First-principles data

compound & symmetry & theory & remark & alloy formation energy referenced to the Fm-3m phases of lead and tin [meV atom⁻¹] & isotropic aggregate V_S [km/s] & Debye temperature Θ_D from the average sound velocity [K] \\
\hline
cubic SnPb3 & Pm-3m, no. 221 & LDA & doubtful & 9.748 & 1.088 & 120.3 \\